formula & system & method & remark & difference of the Zr 3d binding energy from that of gaseous ZrF4 (the solid's counted from the Fermi level, and the gas's from the vacuum level) [eV] \\
\hline
TiN(001)/m-ZrO2(010)/TiN(001) stack with 5.5 extra O atoms per nm² & Zr atom (bonded to 6 O at 2.04 to 2.26 Å and 1 F at 2.21 Å; bonded to the added F; 3.4 Å into the monoclinic ZrO2(010) from the electrode's outer plane) at interstitial F (2.1 Å into the monoclinic ZrO2(010) from the electrode's outer plane) in a stack & PBEsol ΔSCF on r2SCAN geometries & atoms' shifts narrowly missed their lab check; one small model of the interface; includes a wider rearrangement of the stack; a final state screened by an electron from the metal, up to 1 eV under the poorly screened one; the oxide's binding energies are probably too high & -9.16 \\